DFT results

According to DFT-HSE06, Cd_{Ga}-Zn_{Ga} in GaP (charge -1, spin 1/2, about Cs symmetry) has a net spin on all the Cd atoms of 0.05 electrons, a net spin on all the Ga atoms of 0.05 electrons, a net spin on all the P atoms of 0.88 electrons and a net spin on all the Zn atoms of 0.03 electrons.

At the DD-PBE0 on HSE06 geometries level, Cd on Ge's site in diamond-cubic Ge (space group Fd-3m) (at the measured lattice, charge 0, spin 1, about C3v symmetry) (remark: probably depends on the cell's size; sensitive to the k-mesh) shows a net spin on all the Cd atoms of 0.13 electrons and a net spin on all the Ge atoms of 1.87 electrons.